Calculated properties

## Al(CH<sub>3</sub>)<sub>3</sub> adsorbed on Rh(211) with a precoverage of 7.5 CH<sub>3</sub> nm⁻², slab area 1.07 × 10⁻¹⁴ cm² per cell
optB88-vdW//rev-vdW-DF2 results
remark: a rough estimate, and no saddle
energy to press the molecule through the layer, relative to the gas: 0.51 eV